First-principles data

amorphous 1:3:6 indium-gallium-zinc oxide, O atom (bonded to 1 Ga and 2 Zn; 2.85 Å from the defect) (the higher in shift of 2 such) at interstitial H (charge -1; as H on metal; nearest metals Zn at 1.6 Å, Zn at 1.9 Å, Zn at 2.7 Å, Ga at 2.9 Å and Zn at 3.3 Å)
functional: r2SCAN
remark: not checked against measurements; a learned potential made the glass; usually not the lowest form at this charge; includes a lasting rearrangement of the glass; without the cell's charged background, about 0.2 eV higher per unit of positive charge; with the core hole its sign may differ
O 1s binding energy shift in the initial-state approximation, relative to the O mean in the pristine film: -0.31 eV
O 1s binding energy shift in the initial-state approximation, relative to the same atom without the defect: -0.19 eV

amorphous 3:1:1 indium-gallium-zinc oxide, O atom (bonded to 1 In and 2 Zn; to 2 In and 2 Zn without the defect; 2.84 Å from the defect) at an O vacancy with one H 3.9 Å away (charge +1; as H on metal; the missing O was bonded to 1 In and 3 Zn; the metals nearest to the vacant site are Zn at 2.0 Å, Zn at 2.1 Å, Zn at 2.4 Å, In at 2.5 Å and In at 3.0 Å)
functional: r2SCAN
remark: not checked against measurements; a learned potential made the glass; without the cell's charged background, about 0.2 eV higher per unit of positive charge; with the core hole its sign may differ
O 1s binding energy shift in the initial-state approximation, relative to the O mean in the pristine film: -0.06 eV
O 1s binding energy shift in the initial-state approximation, relative to the same atom without the defect: 0.08 eV

a-InGaO (In:Ga = 1:1), O atom (bonded to 3 In and 1 Ga; 3.70 Å from the defect) at an O vacancy (charge 0; the missing O was bonded to 3 In and 1 Ga; nearest metals In at 1.6 Å, In at 2.0 Å, Ga at 2.4 Å, In at 2.4 Å and In at 3.7 Å)
functional: r2SCAN
remark: not checked against measurements; a learned potential made the glass; with the core hole its sign may differ
O 1s binding energy shift in the initial-state approximation, relative to the O mean in the pristine film: 0.19 eV
O 1s binding energy shift in the initial-state approximation, relative to the same atom without the defect: -0.17 eV

amorphous In-Ga-Zn oxide (In:Ga:Zn = 2:3:1), O atom (bonded to 1 In, 1 Ga and 1 Zn; 3.12 Å from the defect) at an O vacancy (charge 0; the missing O was bonded to 1 In and 2 Ga; nearest metals Ga at 1.6 Å, In at 1.7 Å, Ga at 2.8 Å, Ga at 3.2 Å and Ga at 3.6 Å)
functional: r2SCAN
remark: not checked against measurements; a learned potential made the glass; includes a lasting rearrangement of the glass; with the core hole its sign may differ
O 1s binding energy shift in the initial-state approximation, relative to the O mean in the pristine film: -0.38 eV
O 1s binding energy shift in the initial-state approximation, relative to the same atom without the defect: -0.20 eV